[r²SCAN] amorphous Ga-Zn oxide (Ga:Zn = 5:1), O atom (bonded to 3 Ga; 3.41 Å from the defect) at an O vacancy (charge 0; the missing O was bonded to 3 Ga; nearest metals Ga at 1.5 Å, Ga at 1.7 Å, Ga at 2.4 Å, Ga at 3.1 Å and Ga at 3.4 Å) (remark: such values missed their lab check; a learned potential made the glass): ¹⁷O QCC (C_Q) = 4.84 MHz, ηQ = 0.32
[r²SCAN] amorphous In-Ga-Zn oxide (In:Ga:Zn = 1:2:1), O atom (bonded to 2 In and 1 Ga at 1.82 to 2.16 Å), defect-free, quenched sample 7 (remark: such values missed their lab check; a learned potential made the glass): ¹⁷O QCC (C_Q) = 5.34 MHz, ηQ = 0.46
[HSE06 on r2SCAN geometries] amorphous multicomponent oxide with In, Ga and Zn cations in a mole ratio of 3:1:1, O atom (bonded to 3 In; 3.07 Å from the defect) at an O vacancy holding one H (charge -1; as H on metal; the missing O was bonded to 2 In and 1 Ga; nearest metals In at 2.0 Å, Ga at 2.2 Å, In at 2.3 Å, In at 3.4 Å and Ga at 3.6 Å) (remark: such values missed their lab check; a learned potential made the glass; metals trap two of the electrons, and in HSE06 such forms are almost never as stable as charge +1): ¹⁷O QCC (C_Q) = 4.68 MHz
[HSE06 on r2SCAN geometries] amorphous In-Zn oxide (In:Zn = 1:2), O atom (bonded to 2 In and 1 Zn; 3.64 Å from the defect) at an O vacancy holding one H (charge +1; as H on metal; the missing O was bonded to 1 In and 3 Zn; nearest metals Zn at 1.9 Å, Zn at 2.0 Å, In at 2.3 Å, Zn at 2.6 Å and Zn at 3.4 Å) (remark: such values missed their lab check; a learned potential made the glass): ¹⁷O QCC (C_Q) = 4.73 MHz
[HSE06 on r2SCAN geometries] amorphous indium-gallium oxide (1:2 In:Ga), O atom (bonded to 1 In and 2 Ga at 1.83 to 2.16 Å) (the lower in coupling of 2 such), defect-free, melt-quenched sample 6 (remark: such values missed their lab check; a learned potential made the glass; the sign means little, as η is near 1): ¹⁷O QCC (C_Q) = 3.80 MHz
[HSE06 on r2SCAN geometries] amorphous indium-gallium oxide (1:1 In:Ga), O atom (bonded to 1 In and 2 Ga at 1.90 to 2.13 Å), defect-free, melt-quenched sample 5 (remark: such values missed their lab check; a learned potential made the glass): ¹⁷O QCC (C_Q) = 4.09 MHz
[HSE06 on r2SCAN geometries] amorphous multicomponent oxide with In, Ga and Zn cations in a mole ratio of 2:3:1, O atom (bonded to 2 In, 1 Ga and 1 Zn; 3.61 Å from the defect) at interstitial H (charge -1; as a hydroxyl; nearest metals Zn at 2.4 Å, Ga at 2.6 Å, In at 2.7 Å, In at 2.8 Å and Ga at 3.0 Å) (remark: such values missed their lab check; a learned potential made the glass; it may ionize in a larger cell; metals trap two of the electrons, and in HSE06 such forms are almost never as stable as charge +1): ¹⁷O QCC (C_Q) = 2.25 MHz
[LAK on r2SCAN geometries] amorphous gallium-zinc oxide (2:1 Ga:Zn), O atom (bonded to 3 Ga; 3.48 Å from the defect) at an O vacancy holding one H (charge +1; as H on metal; the missing O was bonded to 2 Ga and 1 Zn; nearest metals Ga at 1.6 Å, Zn at 2.4 Å, Ga at 2.4 Å, Ga at 3.1 Å and Ga at 3.1 Å) (remark: such values missed their lab check; a learned potential made the glass): ¹⁷O QCC (C_Q) = 5.21 MHz
[HSE06 on r2SCAN geometries] amorphous Ga-Zn oxide (Ga:Zn = 1:2), O atom (bonded to 1 Ga and 3 Zn at 1.86 to 2.05 Å), defect-free, quenched sample 6 (remark: such values missed their lab check; a learned potential made the glass): ¹⁷O QCC (C_Q) = -3.28 MHz
[r²SCAN] amorphous Ga-Zn oxide (Ga:Zn = 1:5), O atom (bonded to 1 Ga and 3 Zn; 2.69 Å from the defect) at an O vacancy (charge +2; the missing O was bonded to 1 Ga and 2 Zn; nearest metals Ga at 2.4 Å, Zn at 2.7 Å, Zn at 2.7 Å, Zn at 2.7 Å and Zn at 2.8 Å) (remark: such values missed their lab check; a learned potential made the glass): ¹⁷O QCC (C_Q) = -2.46 MHz, ηQ = 0.24
[r²SCAN] amorphous multicomponent oxide with In, Ga and Zn cations in a mole ratio of 1:3:2, O atom (bonded to 1 In and 2 Ga; 2.96 Å from the defect) at an O vacancy holding one H (charge -1; as H on metal; the missing O was bonded to 2 Ga and 1 Zn; nearest metals Ga at 1.6 Å, Zn at 1.7 Å, Ga at 1.9 Å, Ga at 2.9 Å and Zn at 3.4 Å) (remark: such values missed their lab check; a learned potential made the glass; it may ionize in a larger cell; metals trap two of the electrons, and in HSE06 such forms are almost never as stable as charge +1): ¹⁷O QCC (C_Q) = 4.60 MHz, ηQ = 0.26
[HSE06 on r2SCAN geometries] amorphous multicomponent oxide with In, Ga and Zn cations in a mole ratio of 1:4:1, O atom (bonded to 1 In, 2 Ga and 1 Zn; 2.94 Å from the defect) at interstitial H (charge +1; as a hydroxyl; nearest metals Ga at 2.4 Å, Ga at 2.4 Å, Zn at 2.4 Å, Ga at 2.8 Å and Zn at 3.1 Å) (remark: such values missed their lab check; a learned potential made the glass; the sign means little, as η is near 1): ¹⁷O QCC (C_Q) = -1.40 MHz
[r²SCAN] amorphous indium-zinc oxide (2:1 In:Zn), O atom (bonded to 2 In and 2 Zn; 3.15 Å from the defect) at an O vacancy (charge 0; the missing O was bonded to 3 In; nearest metals In at 1.3 Å, In at 1.7 Å, In at 3.4 Å, Zn at 3.5 Å and In at 3.5 Å) (remark: such values missed their lab check; a learned potential made the glass; the structure isn't a minimum in HSE06; it may ionize in a larger cell; includes a lasting rearrangement of the glass): ¹⁷O QCC (C_Q) = 2.28 MHz, ηQ = 0.79
[HSE06 on r2SCAN geometries] InGaZnO₄ with an amorphous structure, O atom (bonded to 1 In, 1 Ga and 1 Zn; 3.02 Å from the defect) at an O vacancy holding one H (charge -1; as H on metal; the missing O was bonded to 1 In, 1 Ga and 1 Zn; nearest metals Zn at 1.7 Å, In at 1.9 Å, Ga at 2.3 Å, Ga at 2.6 Å and Ga at 3.1 Å) (remark: such values missed their lab check; a learned potential made the glass; it may ionize in a larger cell; metals trap two of the electrons, and in HSE06 such forms are almost never as stable as charge +1): ¹⁷O QCC (C_Q) = 5.39 MHz
[r²SCAN] amorphous indium-zinc oxide (1:1 In:Zn), O atom (bonded to 4 In; 3.01 Å from the defect) at an O vacancy with one H 4.6 Å away (charge -1; as H on metal; the missing O was bonded to 3 In and 1 Zn; the metals nearest to the vacant site are In at 1.7 Å, In at 2.3 Å, In at 2.5 Å, In at 2.5 Å and Zn at 3.5 Å) (remark: such values missed their lab check; a learned potential made the glass; it may ionize in a larger cell; metals trap two of the electrons, and in HSE06 such forms are almost never as stable as charge +1): ¹⁷O QCC (C_Q) = 1.71 MHz, ηQ = 0.64
[LAK on r2SCAN geometries] amorphous multicomponent oxide with In, Ga and Zn cations in a mole ratio of 1:1:2, O atom (bonded to 1 In, 1 Ga and 1 Zn; 3.25 Å from the defect) at interstitial H (charge -1; as a hydroxyl; nearest metals Ga at 2.3 Å, Zn at 2.4 Å, In at 3.0 Å, Ga at 3.1 Å and In at 3.1 Å) (remark: such values missed their lab check; a learned potential made the glass; it may ionize in a larger cell; metals trap two of the electrons, and in HSE06 such forms are almost never as stable as charge +1): ¹⁷O QCC (C_Q) = 4.04 MHz
[HSE06 on r2SCAN geometries] amorphous multicomponent oxide with In, Ga and Zn cations in a mole ratio of 3:2:1, O atom (bonded to 3 In and 2 Zn; 3.69 Å from the defect) at interstitial H (charge -1; as a hydroxyl; nearest metals Ga at 2.3 Å, Zn at 2.6 Å, In at 2.7 Å, Ga at 2.7 Å and Ga at 3.0 Å) (remark: such values missed their lab check; a learned potential made the glass; it may ionize in a larger cell; metals trap two of the electrons, and in HSE06 such forms are almost never as stable as charge +1; the sign means little, as η is near 1): ¹⁷O QCC (C_Q) = 1.22 MHz
[LAK on r2SCAN geometries] amorphous indium-gallium oxide (2:1 In:Ga), O atom (bonded to 3 In and 1 Ga; 3.38 Å from the defect) at an O vacancy holding one H (charge +1; as H on metal; the missing O was bonded to 4 In; nearest metals In at 2.2 Å, In at 2.2 Å, In at 2.4 Å, In at 2.6 Å and In at 3.6 Å) (remark: such values missed their lab check; a learned potential made the glass): ¹⁷O QCC (C_Q) = -1.59 MHz
[r²SCAN] amorphous gallium-zinc oxide (1:1 Ga:Zn), O atom (neighbours Ga at 1.80 Å (which has 4 O), Zn at 1.95 Å (4 O), Zn at 1.98 Å (4 O); 3.4 Å from the defect) at an O vacancy (charge 0; the missing O was bonded to 2 Ga and 1 Zn; nearest metals Ga at 1.5 Å, Ga at 1.7 Å, Zn at 2.5 Å, Ga at 3.5 Å and Ga at 3.8 Å) (remark: such values missed their lab check; a learned potential made the glass): ¹⁷O QCC (C_Q) = -5.35 MHz, ηQ = 0.58
[r²SCAN] amorphous multicomponent oxide with In, Ga and Zn cations in a mole ratio of 2:1:3, O atom (bonded to 1 In and 2 Ga at 1.82 to 2.15 Å), defect-free, melt-quenched sample 6 (remark: such values missed their lab check; a learned potential made the glass; the sign means little, as η is near 1): ¹⁷O QCC (C_Q) = 4.59 MHz, ηQ = 0.96
[LAK on r2SCAN geometries] amorphous multicomponent oxide with In, Ga and Zn cations in a mole ratio of 5:1:6, O atom (bonded to 4 In; 2.49 Å from the defect) at interstitial H (charge +1; as a hydroxyl; nearest metals In at 2.6 Å, In at 2.6 Å, Zn at 2.7 Å, Zn at 2.7 Å and In at 3.0 Å) (remark: such values missed their lab check; a learned potential made the glass): ¹⁷O QCC (C_Q) = -1.39 MHz
[r²SCAN] amorphous indium-zinc oxide (5:1 In:Zn), O atom (bonded to 4 In at 2.14 to 2.31 Å), defect-free, melt-quenched sample 7 (remark: such values missed their lab check; a learned potential made the glass): ¹⁷O QCC (C_Q) = 1.97 MHz, ηQ = 0.48
[LAK on r2SCAN geometries] amorphous indium-zinc oxide (1:3 In:Zn), O atom (bonded to 1 In and 3 Zn; 3.43 Å from the defect) at an O vacancy holding one H (charge +1; as H on metal; the missing O was bonded to 1 In and 3 Zn; nearest metals Zn at 1.8 Å, Zn at 2.0 Å, In at 2.4 Å, Zn at 2.5 Å and Zn at 3.0 Å) (remark: such values missed their lab check; a learned potential made the glass): ¹⁷O QCC (C_Q) = 3.18 MHz
[LAK on r2SCAN geometries] amorphous multicomponent oxide with In, Ga and Zn cations in a mole ratio of 1:1:4, O atom (bonded to 1 In, 1 Ga and 2 Zn; 2.72 Å from the defect) at an O vacancy holding one H (charge -1; as H on metal; the missing O was bonded to 1 Ga and 2 Zn; nearest metals Ga at 1.6 Å, Zn at 1.7 Å, Zn at 2.3 Å, Zn at 3.1 Å and Zn at 3.2 Å) (remark: such values missed their lab check; a learned potential made the glass; metals trap two of the electrons, and in HSE06 such forms are almost never as stable as charge +1): ¹⁷O QCC (C_Q) = 2.11 MHz
[r²SCAN] amorphous indium-gallium oxide (1:5 In:Ga), O atom (bonded to 3 Ga; 2.85 Å from the defect) at an O vacancy with one H 2.8 Å away (charge -1; as H on metal; the missing O was bonded to 3 Ga; the metals nearest to the vacant site are Ga at 1.5 Å, Ga at 1.7 Å, Ga at 2.2 Å, Ga at 3.2 Å and Ga at 3.3 Å) (remark: such values missed their lab check; a learned potential made the glass; metals trap two of the electrons, and in HSE06 such forms are almost never as stable as charge +1): ¹⁷O QCC (C_Q) = 3.14 MHz, ηQ = 0.22